DFT results

formula & space group & functional & maximum ρλ over the transport axes [×10⁻¹⁶ Ω m²] \\
\hline
SrCaRh2Si2 & P4mm & r2SCAN & 21.6 \\